Computed values

Formula & System & Method & Remark & in-plane σ$_{bulk}$ parallel to the 5.14 Å cell edge at the same strain (σ > 0 in tension) [GPa] & Transverse in-plane stress in an equally strained bulk crystal (⊥ to the cell's 5.14 Å side, tension taken as positive) [GPa] & Magnitude of the in-plane shear component of the bulk stress tensor at the same strain (x along the 5.14 Å cell vector) [GPa] \\
\hline
substrate-free ZrO$_2$ film with a thickness of 6 cation layers, cut parallel to the (001) plane of the polar Pca21 crystal & biaxially strained by +1.5%, bare surfaces, polar axis [001], surface polarity assigned as cut & r2SCAN+rVV10 & not checked against measurements & 6.47 & 6.05 & 0.02 \\